r²SCAN+rVV10 predicts that antipolar orthorhombic (Pbca) Hf0.5Zr0.5O2 with La on 12.5% of the cation sites and compensating vacancies on 3.12% of the O sites (clamped to the polar phase's (111) plane at -2% biaxial strain, in its own lowest orientation, one quasi-random Hf14Zr14La4O62 cell) has an average QTAIM atomic charge of La of 2.14 e, an average QTAIM atomic charge of Hf of 2.71 e, an average QTAIM atomic charge of Zr of 2.67 e and an average QTAIM atomic charge of O of -1.35 e.